Computed values

## O vacancy with 2 neighboring O replaced by 2 N, near the a-HfO2/a-In2O3 interface, d_int = 1.3 Å (in a-In2O3, from interface #1)
HISS results
remark: one site in one model; shallow levels aren't counted; the defect moves or rebonds away from this site; a more oxidized form may be more stable
stable charge state at the a-In2O3 VBM: 6 e